First-principles data

pristine Ru(0001), N atom (in C2H6N; bonded to 2 C, and to 2 Ru of the surface) of the adsorbed product of the step Ta(NMe2)5 → Ta(NMe2)4* + NMe2*, coverage = 0.99/nm2 / RPBE ΔSCF on r²SCAN+rVV10 geometries (remark: not checked against measurements; the product may have lower forms) / N 1s core-level shift with respect to the mean of the nonequivalent N sites bound to 2 C and Ta in gaseous PDMAT after adding the adsorbate-free surface's work function 0.69 eV
pristine surface of amorphous InGaZnO4, N atom (bonded to 2 C and Hf, and to Zn of the surface) of intact adsorbed Hf(NMe2)4, coverage = 0.86/nm2 / HSE06 ΔSCF on r²SCAN+rVV10 geometries (remark: not checked against measurements; one small patch, and a learned potential made the glass; partly dissociated, with a bond stretched by over 18%) / N 1s core-level shift with respect to N bound to 2 C and Hf in gas-phase Hf(NMe2)4 1.49 eV
sinoite (disilicon dinitride oxide), (N_O–V_O) defect complex, charge +1, atom: N with 2 Si at 1.61 Å, part of the defect / PBEsol ΔSCF on r²SCAN geometries (remark: such values missed their lab check) / N 1s binding energy shift with respect to the pristine bulk -2.03 eV
Al0.25Ga0.75N with Si3N4 films on its polar faces, N atom (bonded to 1 N at 1.61 Å and 2 Si at 1.69 to 1.78 Å; 0.0 Å from the defect's centre; 3.5 Å into the amorphous Si3N4 from the interface at the metal face (0001) of Al0.25Ga0.75N) at an N dangling bond (backed by two Si) (charge +1; 3.5 Å into the amorphous Si3N4 from the interface at the metal face (0001) of Al0.25Ga0.75N) in a stack / r²SCAN ΔSCF on HSE06 geometries (remark: atoms' shifts narrowly missed their lab check; one small model of the interface; includes this model's interface dipole) / N 1s binding energy shift referenced to the average in the interior of defect-free Al0.25Ga0.75N 1.50 eV
aminated (001) surface of monoclinic HfO2 with 3.8 bridging NH2 and 3.8 bridging OH groups per nm², N atom (bonded to 2 H and C, and to Hf of the surface; donating an H bond to O) of intact adsorbed aniline, coverage = 0.95/nm2 / r²SCAN ΔSCF on r²SCAN+rVV10 geometries (remark: not checked against measurements; the surface is metastable, as it has a lower form) / N 1s core-electron binding energy shift ΔCEBE relative to N with 2 H and C as bonded neighbours in aniline vapour -0.84 eV / initial-state part of the N 1s shift (relative to N bonded to 2 H and C in gaseous aniline) 0.66 eV / final-state (screening) part of the N 1s shift (relative to N bonded to 2 H and C in gaseous aniline) -1.50 eV
wurtzite GaN in P63mc, Ge on Ga's site next to a vacancy of N, charge 0, atom: N with 3 Ga at 1.93 to 1.96 Å and 1 Ge at 1.98 Å, 2.0 Å from the defect / PBEsol ΔSCF on r²SCAN geometries (remark: such values missed their lab check) / N 1s binding energy shift with respect to the pristine bulk -0.17 eV
Ir(111), with a quarter layer of O in fcc hollows (2×2), N atom (bonded to 3 C, and to Ir of the surface) of intact adsorbed NMe3, coverage 0.98 per nm² / RPBE ΔSCF on r²SCAN+rVV10 geometries (remark: not checked against measurements) / core-level N 1s binding-energy shift (relative to N bonded to 3 C in gaseous NMe3, after adding the adsorbate-free surface's work function) 0.58 eV
bare β-Si3N4(0001), N atom (in C4H11NSi; bonded to 2 C and Si, and to Si of the surface) of reacted SiMe3(NMe2) (split into C4H11NSi (on N and Si), H (on N) and CH3 (on Si)), coverage 0.67 per nm² / HSE06 ΔSCF on r²SCAN+rVV10 geometries (remark: not checked against measurements; the surface is metastable, as it has a lower form; other products may be lower) / N 1s binding energy shift vs. N bound to 2 C and Si in gas-phase DMATMS 2.83 eV
uncovered, distorted (100) face of TaN in its cubic phase, N atom (in C3H10NSi; bonded to H and Si, and to Ta of the surface) of reacted SiMe3(NHSiMe3) (split into C3H10NSi (on Ta) and C3H9Si (on Ta)), coverage = 0.65/nm2 / r²SCAN ΔSCF on r²SCAN+rVV10 geometries (remark: not checked against measurements; the thin slab distorts; the surface is metastable, as it has a lower form; the slab is probably too thin, so it may be 0.4 eV off; other products may be lower) / core-level N 1s binding-energy shift (relative to N bonded to H and 2 Si in gaseous SiMe3(NHSiMe3), after adding the adsorbate-free surface's work function) -2.54 eV / initial-state part of the N 1s shift (relative to N bonded to H and 2 Si in gaseous SiMe3(NHSiMe3), after adding the adsorbate-free surface's work function) -0.03 eV / final-state (screening) part of the N 1s shift (relative to N bonded to H and 2 Si in gaseous SiMe3(NHSiMe3), after adding the adsorbate-free surface's work function) -2.51 eV
amorphous SiO2 with 4.1 OH per nm², N atom (in C11H24N3Zr; bonded to 2 C and Zr; N-C 1.44 Å, N-Zr 2.08 Å) of reacted ZrCp(NMe2)3 (turned into C11H24N3Zr (with H from the slab, on O)), coverage 0.69 per nm² / HSE06 ΔSCF on r²SCAN+rVV10 geometries (remark: not checked against measurements; one small patch, and a learned potential made the glass; the surface is metastable, as it has a lower form; other products may be lower) / N 1s core-level shift relative to N bonded to 2 C and Zr in gas-phase ZrCp(NMe2)3 -0.56 eV
wurtzite AlN in P63mc, Sc on Al's site, charge 0, atom: N with 4 Al at 1.91 to 1.93 Å, 3.0 Å from the defect / r²SCAN ΔSCF (remark: such values missed their lab check) / N 1s binding energy shift with respect to the pristine bulk 0.19 eV / initial-state term of ΔEB(N 1s) (defective minus perfect crystal) 0.29 eV / final-state contribution to the N 1s core-level shift relative to the perfect crystal -0.10 eV
monoclinic HfO2(010) slab contacted on both sides by TiN(001), N atom (bonded to 4 Ti at 1.95 to 2.12 Å; 2.2 Å from the defect's centre; in the electrode's outer plane) at a Ti vacancy (in the electrode's outer plane) in a stack / r²SCAN ΔSCF (remark: atoms' shifts narrowly missed their lab check; one small model of the interface; the stack has a lower, rebuilt form) / N 1s chemical shift relative to the same atom in the absence of the defect -0.67 eV
TiN(111), with a full layer of O in the places of the next N, and H on one O in three, N atom (bonded to 2 H, and to Ti of the surface) of intact adsorbed NH2, coverage 1.08 per nm² / RPBE ΔSCF on r²SCAN+rVV10 geometries (remark: not checked against measurements; an idealized termination; at best metastable, as a reacted form is lower; a bond of the surface opens; the hole is probably overscreened in this small cell) / N 1s chemical shift from nitrogen bonded to 3 H in the free NH3 molecule, vacuum-referenced by adding the adsorbate-free surface's work function -3.43 eV
bare α-Al2O3(0001), N atom (bonded to 2 C and Si, and to Al of the surface) of intact adsorbed SiMe3(NMe2), coverage 0.73 per nm² / r²SCAN ΔSCF on r²SCAN+rVV10 geometries (remark: not checked against measurements) / N 1s binding energy shift vs. N bound to 2 C and Si in gas-phase DMATMS 1.17 eV / initial-state contribution to ΔEB(N 1s), referenced to the N site with one Si and 2 C neighbors in (CH3)3SiN(CH3)2(g) 2.17 eV / core-hole screening contribution to the N 1s BE shift with respect to N bonded to 2 C and one Si in the free Me3SiNMe2 molecule -1.00 eV
bare C54-TiSi2(001), N atom (in C12H29N3Ta; bonded to 2 C and Ta, and to Ti of the surface) of reacted Ta(NtBu)(NEt2)3 (split into C12H29N3Ta (on Si and Ti) and C4H10N (on Si and Ti)), coverage 0.64 per nm² / PBEsol ΔSCF on r²SCAN+rVV10 geometries (remark: not checked against measurements; the thin slab distorts; the surface is metastable, as it has a lower form; other products may be lower) / core-level N 1s binding-energy shift (relative to N bonded to 2 C and Ta in gaseous Ta(NtBu)(NEt2)3, after adding the adsorbate-free surface's work function) -0.48 eV
pristine Rh(111), N atom (bonded to N and C, and to Rh of the surface) of intact adsorbed benzotriazole, coverage = 1.01/nm2 / PBEsol ΔSCF on r²SCAN+rVV10 geometries (remark: not checked against measurements) / core-level N 1s binding-energy shift (relative to N bonded to N and C in gaseous benzotriazole, after adding the adsorbate-free surface's work function) -1.21 eV
4H-carborundum, (C_i–N_i) defect complex, 4H polytype, charge -1, on the C site with 4 Si at 1.89 Å, atom: N with 1 C at 1.45 Å and 2 Si at 1.65 to 1.71 Å, part of the defect / HSE06 ΔSCF on r²SCAN geometries (remark: such values missed their lab check) / ΔEB(N 1s) relative to N_C (q = +1) -2.88 eV
bare Si(100), with buckled dimers (p(2×2)), N atom (in C2H6N; bonded to 2 C, and to Si of the surface) of reacted Sn(NMe2)4 (split into C6H18N3Sn (on Si) and C2H6N (on Si)), coverage 0.85 per nm² / PBEsol ΔSCF on r²SCAN+rVV10 geometries (remark: not checked against measurements; other products may be lower) / N 1s XPS peak shift in binding energy, referenced to the N site bonded to 2 C and Sn in the gas-phase TDMASn precursor 0.01 eV
bare NiAl(110), N atom (bonded to N, and to Al and 2 Ni of the surface) of intact adsorbed N2O, coverage 1.08 per nm² / PBEsol ΔSCF on r²SCAN+rVV10 geometries (remark: not checked against measurements; at best metastable, as a reacted form is lower) / N 1s binding energy shift relative to N bonded to N in gas-phase N2O, after adding the work function of the adsorbate-free surface -5.36 eV
Al0.25Ga0.75N/GaN(0001) with the Al0.25Ga0.75N coherently strained to the substrate, N atom (bonded to 3 Ga at 1.99 Å and 2 Al at 2.02 to 2.29 Å; 5.0 Å from the defect's centre; 4.0 Å into the Al0.25Ga0.75N from the interface at the N face (000-1) of GaN) at an N vacancy (charge +3; 0.9 Å into the GaN from the interface at the N face (000-1) of GaN) in a stack / r²SCAN ΔSCF on HSE06 geometries (remark: atoms' shifts narrowly missed their lab check; one small model of the interface; the alloy is an ordered stand-in; includes this model's interface dipole) / N 1s binding energy shift referenced to the average in the interior of defect-free GaN 1.15 eV
GaN with Si3N4 films on its polar faces, N atom (bonded to 2 Si at 1.75 to 1.78 Å and 1 Ga at 1.98 Å; 2.7 Å from the defect's centre; 1.3 Å into the amorphous Si3N4 from the interface at the Ga face (0001) of GaN) at an N vacancy (charge -1; 1.5 Å into the amorphous Si3N4 from the interface at the Ga face (0001) of GaN) in a stack / r²SCAN ΔSCF on HSE06 geometries (remark: atoms' shifts narrowly missed their lab check; one small model of the interface; a bond of the stack has broken) / N 1s chemical shift relative to the same atom in the absence of the defect -2.22 eV
bare CoSi2(111), ending in a Si-Co-Si trilayer, N atom (bonded to O and Co, and to Si and Co of the surface) of intact adsorbed Co(CO)3(NO), coverage 0.91 per nm² / RPBE ΔSCF on r²SCAN+rVV10 geometries (remark: not checked against measurements; at best metastable, as a reacted form is lower) / N 1s core-electron binding energy shift (ΔCEBE) from the N with bonded neighbours O and Co in Co(CO)3(NO) vapour, once the pre-adsorption work function is added to the surface value -4.55 eV
hexagonal boron nitride, H_i, at the measured lattice, charge +1, atom: N with 1 H at 1.04 Å and 3 B at 1.53 Å, 1.0 Å from the defect / HSE06 ΔSCF on r²SCAN geometries (remark: such values missed their lab check) / N 1s binding energy shift with respect to the pristine bulk 3.56 eV
h-BN on monolayer WSe2, N atom (bonded to 3 B at 1.44 Å; 1.8 Å into the h-BN from the interface) in a stack / r²SCAN ΔSCF on HSE06+D3(BJ) geometries (remark: atoms' shifts narrowly missed their lab check; one small model of the interface) / core-level N 1s binding-energy shift (relative to the mean line inside the h-BN) -0.08 eV
bare m-ZrO2(-111) surface, N atom (in C2H6N; bonded to 2 C, and to 2 Zr of the surface) of the adsorbed product of the step SiMe3(NMe2) → SiMe3* + NMe2*, coverage = 0.75/nm2 / PBEsol ΔSCF on r²SCAN+rVV10 geometries (remark: not checked against measurements; the product may have lower forms) / N 1s binding energy shift vs. N bound to 2 C and Si in gas-phase DMATMS -0.99 eV
pristine Cu(111), N atom (bonded to 2 O) of intact adsorbed NO2, coverage = 1.14/nm2 / r²SCAN ΔSCF on r²SCAN+rVV10 geometries (remark: not checked against measurements) / N 1s chemical shift from nitrogen bonded to 3 H in the free NH3 molecule, vacuum-referenced by adding the adsorbate-free surface's work function -0.10 eV / N 1s binding-energy shift excluding final-state relaxation, with the pre-adsorption surface work function added (reference: N bonded to 3 H in gas-phase NH3) 5.18 eV / final-state (FS) term of the N 1s CLS (ref. N bound to 3 H in NH3 gas, adsorbate-free surface WF added) -5.28 eV